With r²SCAN, we obtain for amorphous oxide of indium, magnesium and zinc, metal atomic ratio 3:1:2 (remark: a learned potential made the glass; not checked against measurements) a mean In–O bond length, d(In–O) of 2.176 Å, a mean Mg–O bond length, d(Mg–O) of 2.057 Å, a mean Zn–O bond length, d(Zn–O) of 2.015 Å, an average coordination number around In atoms of 5.38, an average coordination number around Mg atoms of 4.71 and an average coordination number around Zn atoms of 4.23.